H<sub>2</sub> adsorbed on Al/Cu-terminated θ-CuAl<sub>2</sub>(101) | optB88-vdW//rev-vdW-DF2 (remark: the same calculation in rev-vdW-DF2 missed its lab check on binding energies) | harmonic-oscillator adsorption free energy at 10 Pa, 200 °C 0.62 eV | harmonic-oscillator adsorption free energy at 10 Pa, 300 °C 0.75 eV | harmonic-oscillator adsorption free energy at 10 Pa, 400 °C 0.88 eV